Calculated properties

r2SCAN meta-GGA predicts that the Si-Hf pair (Si$_{N}$–Hf$_{Si}$) in beta-Si$_3$N$_4$ (N site (3 × Si, 1.73–1.74 Å), q = +3) (remark: such values missed their lab check) has a N 1s BE shift vs. defect-free bulk in the initial-state approximation (single atom 3.4 Å from the defect centre, higher-valued of 2 environments at this distance) of 1.76 eV and a N 1s binding energy shift relative to defect-free bulk in the initial-state approximation (single atom 4.5 Å from the defect centre) of 3.14 eV.
r2SCAN meta-GGA predicts that Ga on Al's site next to S on N's site in wurtzite AlN (P63mc) (charge -1) (remark: such values missed their lab check) has an initial-state N 1s core-level binding energy shift relative to pristine bulk for an atom 2.4 Å from the defect center (3rd highest value among 3 inequivalent site types at that distance) of -1.40 eV, an initial-state ΔE$_B$(N 1s) w.r.t. perfect crystal (one atom at r = 2.4 Å from defect center, 2nd highest value of 3 site types at this r) of -1.34 eV, a nitrogen 1s initial-state core-level shift (CLS) in binding energy with respect to the pristine crystal, for the one atom with the highest value among 3 inequivalent types 2.4 Å from the center of the defect of -0.90 eV, a N 1s binding energy shift relative to defect-free bulk in the initial-state approximation (single atom 3.1 Å from the defect centre) of -0.43 eV, an initial-state chemical shift of the N 1s binding energy with respect to the defect-free host, averaged over 2 atoms located 4.1 Å from the center of the defect of -0.65 eV and a N 1s binding energy shift relative to defect-free bulk in the initial-state approximation (single atom 4.2 Å from the defect centre) of -0.91 eV.